First-principles data

Calculations on monoclinic MgZnO₂ in Pm (ε_biax = +2% in the (010) plane) with rigid-ion Morse (force field) yield a strain energy E_s of 4.362 meV/atom and an average in-plane stress (σ_xx + σ_yy)/2 (tensile > 0) of 3.094 GPa.

With rigid-ion Morse (force field), we obtain for tetragonal BaCaTi₂O₆ in P4mm (+1% uniaxial strain parallel to [110]) (remark: doubtful) a strain energy E_s of 0.953 meV/atom and a uniaxial stress σ (positive in tension) of 2.494 GPa.

With SevenNet-l3i5+D3(BJ) (machine-learned potential), we obtain for 8H-zinc monosulfide in P6₃mc (ε_biax = -1.5% in the (10-10) plane) a strain energy E_s of 3.433 meV/atom and an average in-plane stress (σ_xx + σ_yy)/2 (tensile > 0) of -1.881 GPa.

With CHGNet 0.3.0 (machine-learned potential), we obtain for rock salt lanthanum monoarsenide in Fm-3m (ε_biax = -2.4% in the (001) plane) a strain energy E_s of 8.871 meV/atom and an average in-plane stress (σ_xx + σ_yy)/2 (tensile > 0) of -2.276 GPa.

With PET-OMAD-S+D3(BJ) (machine-learned potential), we obtain for orthorhombic SnO (tin(II) oxide) in Pmn2₁ (-1% uniaxial strain parallel to [001]) (remark: doubtful: it relaxed to a cell whose proportions differ from the given one's by over 8%) a strain energy E_s of 0.223 meV/atom and a uniaxial stress σ (positive in tension) of -0.412 GPa.

With MACE-MPA-0 (machine-learned potential), we obtain for Ag3In2Sn in P4/mmm (+2.25% uniaxial strain along [100], other dimensions held) a strain energy E_s of 2.066 meV/atom and a uniaxial stress σ (positive in tension) of 1.310 GPa.

With GFN1-xTB (tight binding), we obtain for rhombohedral SnSi₇ in R3 (ε_biax = -3% in the (11-20) plane) a strain energy E_s of 19.53 meV/atom and an average in-plane stress (σ_xx + σ_yy)/2 (tensile > 0) of -5.158 GPa.

With PET-OMAD-S (machine-learned potential), we obtain for monoclinic ZrTi₅N₆ in C2/m (+1% uniaxial strain parallel to [100]) a strain energy E_s of 0.969 meV/atom and a uniaxial stress σ (positive in tension) of 3.194 GPa.

With PBE, we obtain for trigonal InAl₃N₄ in P3m1 (ε_biax = -1.5% in the (0001) plane) a strain energy E_s of 6.169 meV/atom and an average in-plane stress (σ_xx + σ_yy)/2 (tensile > 0) of -5.657 GPa.

With SevenNet-l3i5 (machine-learned potential), we obtain for Ba2PbSnO6 in P4/mmm (+1% biaxial strain in the (001) plane, other dimensions held) a strain energy E_s of 2.696 meV/atom and an average in-plane stress (σ_xx + σ_yy)/2 (tensile > 0) of 2.694 GPa.

Calculations on orthorhombic CoNiF₄ in Cmmm (under +2.4% shear between [001] and [010]) with PET-OMat-S (machine-learned potential) yield a strain energy E_s of 0.897 meV/atom and a shear component of the stress tensor of 1.000 GPa.

Calculations on Zn3InGaO6 in R3m (+1% uniaxial strain along [0001]) with PBE yield a strain energy E_s of 0.585 meV/atom and a uniaxial stress σ (positive in tension) of 1.709 GPa.